DFT results

hexagonal ZrO, Re-on-Zr substitution (3-fold site), substituted fraction x = 1/18 by vdW-DF-cx (remark: doubtful: it includes the strain energy of another functional's geometry) => energy of substitution 5.64 eV